Ag31SbO16N16S8 in P1 / r²SCANh / volume 15 Å³/atom
TaMo3Si8 in P4/mmm / r2SCAN / volume 14 Å³/atom